DFT results

RbVOBr₃Cl [P1] by DD-PBE0+SOC → theoretical smallest direct gap 2.733 eV
ordered Mg₀.₄Cd₀.₆S₀.₈Se₀.₂ [R3m], +1.5% biaxial strain in the (10-10) plane by TASK → theoretical smallest direct gap 2.593 eV
CuGe₂P₃ [Imm2] by hybrid DFT (HSE06) (remark: doubtful) → theoretical smallest direct gap 0.643 eV; vs experiment: CuGe2P3 (E1, F-43m): optical gap 0.9 eV (powder, 300 K, diffuse reflection)
LaLuY₂O₆ [Pm], +1% uniaxial strain along [100], other dimensions held by DD-RSH-CAM → theoretical smallest direct gap 6.715 eV